{"formula": "orthorhombic LiH2I", "sg": "Pmmn", "xc": "rVV10", "volume [Å³ per atom]": 20.2}
{"formula": "trigonal SrPb2Te3 (strontium lead telluride)", "sg": "P-3m1", "xc": "rSCAN", "volume [Å³ per atom]": 36.1}
{"formula": "cubic Cs2NaScH6 (cesium sodium scandium hydride)", "sg": "Fm-3m", "xc": "PET-MAD-S 1.6+D3(BJ) (machine-learned potential)", "volume [Å³ per atom]": 17.5}
{"formula": "orthorhombic Ga4P3As", "sg": "Pmm2", "xc": "r²SCAN", "volume [Å³ per atom]": 20.8}